{"compound": "polar orthorhombic (Pca21) Hf0.25Zr0.75O2 with Al on 12.5% of the cation sites and compensating vacancies on 3.12% of the O sites", "system": "fully relaxed (zero stress), one Zr21Hf7Al4O62 SQS realization, single ferroelectric domain, Voigt axes 1 ∥ long lattice vector and 3 ∥ P counted from fluorite", "method": "LDA", "remark": "not checked against measurements; a more distorted form of the stress-free polar phase is lower", "d31 piezoelectric coefficient [pm/V]": 1.0, "d32 piezoelectric coefficient [pm/V]": -2.1, "d15 piezoelectric coefficient [pm/V]": 1.9, "d24 piezoelectric coefficient [pm/V]": 9.0}